First-principles data

| Crystal | System | Method | Remark | Result |
|---|---|---|---|---|
| initially bare Si(100), with buckled dimers (p(2×2)), then modified (added Cl: 5.1 per nm²) | recoil ejection of SiCl from the surface, kick along the outward normal to the group SiCl as a whole, which has 3 Si-Si bonds to the surface and whose Si lies 1.94 Å below the highest atom, 1.18 nm² cell at 0 K | r²SCAN+rVV10 on r²SCAN geometries | the same calculation in r2SCAN missed its lab check on differences between elements' cohesive energies | frozen-atom removal energy (to take neutral SiCl far away with every atom frozen) 6.39 eV |
| COH adsorbate on Ru(0001) | - | rev-vdW-DF2 | - | shortest bond from adsorbate C to surface Ru 2.02 Å; C-O bond length within the adsorbate 1.35 Å; O-H bond length within the adsorbate 0.98 Å |
| gaseous MoFCl4⁺ | singlet, cation of: tetrachlorofluoromolybdenum | ωB97X-D3(BJ) | - | Mo-F distance 1.826 Å; shortest Mo-Cl distance (center to ligand) 2.164 Å; longest Mo-Cl distance (center to ligand) 2.201 Å; smallest Cl-Mo-Cl angle 92 degrees; largest Cl-Mo-Cl angle 120 degrees; smallest Cl-Mo-F angle 88 degrees |
| aqueous cleavage of the Si-O bond of Si(OCH3)2(CH2OC(O)(C(CH3)(=CH2)))-OCH3 by OH⁻ | associative pathway, 3 additional explicit waters, etchant concentration 1 mol/L | LC-ωPBE-D3(BJ)/SMD//B3LYP-D4 | this method missed its lab check | Gibbs energy barrier at 25 °C (largest rise from the reactants or any minimum reached first) 63.1 kJ/mol; log10 of the Eyring rate per bond in s⁻¹ (25 °C, 1 mol/L of etchant) 1.7 |
| gas-phase dissociative ionization e⁻ + SeEtCl → SeCl⁺ + C2H5 + 2 e⁻ | - | CCSD(T)//ωB97X-D3(BJ) | not checked against measurements | thermochemical threshold energy at 0 K 11.94 eV |
| low-density amorphous InGaZnO₄ (5.53 g/cm³) | O atom (bonded to 2 Ga and 1 Zn; 3.79 Å from the defect) at interstitial H (charge -1; as a hydroxyl; nearest metals Zn at 2.5 Å, Zn at 2.5 Å, In at 2.6 Å, Ga at 2.7 Å and Ga at 2.9 Å) | HSE06 on r²SCAN geometries | such values missed their lab check; a learned potential made the glass; metals trap two of the electrons, and in HSE06 such forms are almost never as stable as charge +1 | quadrupole coupling C_Q of ¹⁷O 6.41 MHz |
| O vacancy near the interface of HfO₂/SiO₂ on the (001) surface of Si | 4.5 Å into the amorphous HfO2 from interface 2, the first interface of SiO2 with HfO2, total charge 0, reaction: the O vacancy + H2 → 2 H on its cations | RPBE | one path at one site in one model; not checked against measurements | forward barrier 0.31 eV; reverse barrier 1.69 eV; reaction energy (final less initial state) -1.38 eV |
| CFO(ads) → CF(ads) + O(ads) on the Rh(111) surface | - | optB88-vdW//rev-vdW-DF2 | not checked against measurements | reaction energy (each species adsorbed separately) -0.21 eV |